DFT (PBE) gives a freestanding sheet of PbSb2Te4 (parallel-stacked bilayer, Te on top of Sb) a VBM depth below vacuum of 4.80 eV.
PET-OMAD-S (machine-learned potential) gives CuAu-type GaInP2 a V/N of 22.6 Å³/atom.
DFT-LDA gives a sheet of BiInSeTe2 (two layers, turned 180°, Te over In) (remark: doubtful) a VBM depth below vacuum of 5.60 eV.
DFT (PBEsol) gives a sheet of MoSe2 (two layers, turned 180°, Se over Mo) an electron affinity (EA) of 4.02 eV.
Experimentally, AlSb (zincblende, F-43m) has a formation enthalpy of -50.4 kJ/mol (298.15 K). PET-OMat-S (machine-learned potential) gives wurtzite AlSb a heat of formation of -0.14 eV/atom.
SevenNet-l3i5 (machine-learned potential) gives Al2Na6Zn (#12) a heat of formation of 0.08 eV/atom.
r²SCAN+D3(BJ) predicts that MoNbS4 (#8) has an electronic density of states near the Fermi level (within about 0.4 eV) of 0.485 states/eV per atom.
AM05 predicts that CrNi3 (#59) (remark: not the ground state; doubtful) has a V/N of 10.3 Å³/atom.